Simulation summary

## Al2LaO6Y (P4/mmm)
MS2 results
remark: doubtful
hole mass (harmonic mean over directions): 0.848 m_e

## GeO4Zr (Pmn2_1)
RPBE results
hole mass (harmonic mean over directions): 1.891 m_e

## β-Br4Si, +1.5% biaxial strain in the (100) plane, other dimensions held
DFT-LDA results
hole mass (harmonic mean over directions): 2.210 m_e

## beta-GaSe (P6_3/mmc), at 1 GPa
PBE+D3(BJ) results
hole mass (harmonic mean over directions): 0.203 m_e
experiment: GaSe (hexagonal, P63/mmc) at ambient pressure: hole mass 0.2 m_e (along c)

## Na6O8SiW (P2), +1% biaxial strain in the (100) plane, other dimensions held
r²SCAN results
remark: doubtful
hole mass (harmonic mean over directions): 3.289 m_e

## ordered Mg0.75Zn0.25O (Pm-3m), +0.75% shear strain between [001] and [110]
GGA-PBEsol results
remark: doubtful
hole mass (harmonic mean over directions): 0.941 m_e

## ordered Si0.5Ge0.5 (I-4m2), -0.8% biaxial strain in the (001) plane
GFN1-xTB (tight binding) results
remark: doubtful: the gap is so narrow that the bands may be inverted
hole mass (harmonic mean over directions): 0.174 m_e

## AgLuS2 (I4_1/amd), +1.6% biaxial strain in the (100) plane, other dimensions held
GGA-PBEsol results
hole mass (harmonic mean over directions): 0.491 m_e
energy relative to the unstrained cell: 4.942 meV/atom
mean in-plane stress, positive in tension: 2.342 GPa

## In3AlB2N6 (P31m)
DFT-LDA results
hole mass (harmonic mean over directions): 0.435 m_e

## CsBaI3 (Pnma), -2.25% uniaxial strain along [001]
GGA-PBEsol results
hole mass (harmonic mean over directions): 0.978 m_e
energy relative to the unstrained cell: 0.492 meV/atom
uniaxial stress, positive in tension: -0.128 GPa

## BiSbSe3 (Cc)
WC results
remark: doubtful: the gap is so narrow that the bands may be inverted
hole mass (harmonic mean over directions): 0.517 m_e

## GaBAl2N4 (P3m1)
AM05 results
hole mass (harmonic mean over directions): 0.717 m_e

## MoSSe (C2/m), +2% biaxial strain in the (100) plane
r2SCAN+rVV10 results
hole mass (harmonic mean over directions): 0.733 m_e

## ordered WSe1.5S0.5, 2D sheet
GGA-PBE results
hole mass (harmonic mean over directions): 0.443 m_e

## ordered Sc0.6In0.4N (I4/mmm), -0.75% biaxial strain in the (110) plane
GGA-PBEsol results
remark: doubtful: the gap is so narrow that the bands may be inverted
hole mass (harmonic mean over directions): 0.477 m_e

## Tl2TeCl6 (Fm-3m), +2% uniaxial strain along [001], other dimensions held
GGA-PBEsol results
hole mass (harmonic mean over directions): 3.767 m_e

## Sr2ZrTiO6 (P4/mmm)
r²SCAN results
remark: doubtful
hole mass (harmonic mean over directions): 1.318 m_e

## rutile O2Ti (P4_2/mnm), +0.75% shear strain between [100] and [001]
GGA-PBEsol results
hole mass (harmonic mean over directions): 2.930 m_e
energy relative to the unstrained cell: 0.218 meV/atom
shear stress: 0.898 GPa
experiment: unstrained O2Ti (anatase, I41/amd): hole mass 0.8 m_e (298 K)

## Al2LaLuO6 (R32), +2.4% biaxial strain in the (0001) plane
rSCAN results
hole mass (harmonic mean over directions): 0.946 m_e

## ordered Ge0.5Si0.5O2 (Cmmm)
GGA-PBEsol results
hole mass (harmonic mean over directions): 1.246 m_e

## ordered Sr0.5Ca0.5Hf0.5Ti0.5O3 (F-43m), on the lattice of SrCaHfZrO6
GGA-PBEsol results
remark: doubtful
hole mass (harmonic mean over directions): 1.258 m_e

## Mo2S4Se2W (Cm), -1.5% uniaxial strain along [010]
PBE+D3(BJ) results
hole mass (harmonic mean over directions): 0.787 m_e
energy relative to the unstrained cell: 2.838 meV/atom
uniaxial stress, positive in tension: -3.287 GPa

## Cl5Cs3Mg (I4/mcm)
GGA-PBEsol results
remark: doubtful
hole mass (harmonic mean over directions): 2.422 m_e

## Cs3YBr6 (Fm-3m), at 3 GPa
rSCAN results
remark: doubtful
hole mass (harmonic mean over directions): 2.179 m_e